Formula  System  Functional  Remark  Common logarithm of the net per-site reaction rate in s⁻¹ at 150 °C, competition from other reactions ignored  Common logarithm of the net per-site reaction rate in s⁻¹ at 250 °C, competition from other reactions ignored  Common logarithm of the net per-site reaction rate in s⁻¹ at 350 °C, competition from other reactions ignored  Common logarithm of the net per-site reaction rate in s⁻¹ at 450 °C, competition from other reactions ignored
SiOCH model surface of methylated a-SiO2 (2.8 Si-CH3/nm², 1.4 OH/nm²)  reaction O-H* + AlHMe2 → O-AlHMe* + CH4 (AlHMe2 = hydridodimethylaluminium), 1.45 nm² cell, gas at 10 Pa  transition-state theory on HSE06-D3(BJ)//r2SCAN+rVV10  r2SCAN+rVV10 missed its lab check on sticking probabilities; one patch of a glass that a learned potential made; the slab may have a lower form; with estimated vibrations  4.5  4.4  4.0  3.5